SevenNet-0 (machine-learned potential) run on ScSO (Cm, no. 8) (remark: doubtful: the cell and its end members may not have kept one structure) finished: ΔE_mix vs. C2/m ScO2 and C2/m ScS2 = 2.789 meV per atom